Ca4LaIr [I4/m, #87] was studied in GGA-PBEsol, where its density equals 3.79 g/cm³, its energy above competing phases equals 12 meV/atom and its states at Fermi level equals 0.76 per eV per atom. Within r2SCAN+rVV10, Li4In7AlGe4Sb4 [R3m, #160] is found to have a density of 5.28 g/cm³, an energy above competing phases of 26 meV/atom and a cohesive energy of 3.06 eV/atom. Pd3CuZn5 [C2/m] (no spin) was studied in r²SCAN, where its density equals 9.57 g/cm³, its cohesive energy equals 3.03 eV/atom and its states at Fermi level equals 0.366 per eV per atom. Within r²SCAN, GaVO4 [Cmcm] is found to have a density of 4.46 g/cm³, an energy above competing phases of -15 meV/atom and a cohesive energy of 5.48 eV/atom. Within r2SCAN+D4, NbSe2 [R-3m, #166] is found to have a density of 6.08 g/cm³, an energy above competing phases of 54 meV/atom and a states at Fermi level of 0.65 per eV per atom. In the lab, NbSe2 (hexagonal, P63/mmc) shows a density of 6.3 g/cm³ (298 K). Within r²SCAN, Li2YZr2N4 [R-3m, #166] is found to have a density of 5.49 g/cm³, an energy above competing phases of 9 meV/atom, a cohesive energy of 5.80 eV/atom and a states at Fermi level of 0.11 per eV per atom. Within r2SCAN+D4, omega-Zr [P6/mmm, #191] is found to have a density of 6.57 g/cm³, an energy above competing phases of 0 meV/atom and a states at Fermi level of 0.87 per eV per atom. As measured, it has a density of 6.59 g/cm³ (ω). Within r²SCAN, SnMoO4 [P21/c, #14] is found to have a density of 6.68 g/cm³, an energy above competing phases of 11 meV/atom, a cohesive energy of 5.35 eV/atom and a states at Fermi level of 0.10 per eV per atom. Sn7Sb2Te2 [R-3m, #166] was studied in GGA-PBEsol, where its density equals 6.88 g/cm³, its energy above competing phases equals 23 meV/atom and its states at Fermi level equals 0.42 per eV per atom. Within r²SCAN, SmNiH4 [Cmcm, #63] is found to have a density of 6.87 g/cm³, an energy above competing phases of -23 meV/atom and a states at Fermi level of 0.15 per eV per atom. Within r²SCAN, GeSi2O6 [P32, #145] is found to have a density of 3.20 g/cm³, an energy above competing phases of 28 meV/atom and a cohesive energy of 5.95 eV/atom. Within r2SCAN+rVV10, In4O6F [P-43m, #215] is found to have a density of 6.93 g/cm³, an energy above competing phases of 350 meV/atom, a cohesive energy of 4.20 eV/atom and a states at Fermi level of 0.35 per eV per atom. Cu3VO4 [C2, #5] was studied in r2SCAN+U, where its density equals 5.42 g/cm³. Within r²SCAN, Mo3N2 [P63/mmc, #194] is found to have a density of 9.31 g/cm³, an energy above competing phases of 95 meV/atom, a cohesive energy of 5.64 eV/atom and a states at Fermi level of 0.63 per eV per atom. SrIn2AsP [Pnma, #62] was studied in r2SCAN+rVV10, where its density equals 5.20 g/cm³, its energy above competing phases equals 3 meV/atom and its cohesive energy equals 3.55 eV/atom. TbCu2Ge2 [I4/mmm, #139] was studied in r²SCAN, where its density equals 8.59 g/cm³ and its states at Fermi level equals 0.226 per eV per atom. Within r²SCAN, Ti3N2S2 [R-3m, #166] is found to have a density of 4.20 g/cm³, an energy above competing phases of 122 meV/atom, a cohesive energy of 5.84 eV/atom and a states at Fermi level of 0.38 per eV per atom. Within r²SCAN, Ca3C6P2 [P-3m1, #164] is found to have a density of 2.36 g/cm³, a cohesive energy of 5.87 eV/atom and a states at Fermi level of 0.383 per eV per atom. TiNbTe3 [Cm] was studied in r2SCAN+rVV10, where its density equals 6.81 g/cm³, its energy above competing phases equals 69 meV/atom, its cohesive energy equals 4.49 eV/atom and its states at Fermi level equals 0.26 per eV per atom. KNiOF2 [P42/mmc, #131] was studied in r²SCAN, where its density equals 4.11 g/cm³, its energy above competing phases equals 202 meV/atom, its cohesive energy equals 4.00 eV/atom and its states at Fermi level equals 0.15 per eV per atom. Within r²SCAN, Hg3V2O6 [P21/c, #14] is found to have a density of 7.68 g/cm³, an energy above competing phases of 3 meV/atom and a cohesive energy of 4.23 eV/atom. MgAl7 [Fm-3m, #225] was studied in r²SCAN, where its density equals 2.67 g/cm³, its energy above competing phases equals 20 meV/atom, its cohesive energy equals 3.34 eV/atom and its states at Fermi level equals 0.30 per eV per atom. Within r2SCAN+rVV10, HfNbONS2 [P21, #4] is found to have a density of 6.89 g/cm³, an energy above competing phases of 44 meV/atom and a cohesive energy of 6.51 eV/atom. Within vdW-DF-cx, rhombohedral MoS2 is found to have a density of 5.06 g/cm³ and an energy above competing phases of -295 meV/atom. In the lab, MoS2 (R3m) shows a density of 5.0098 g/cm³ (3R, single crystal).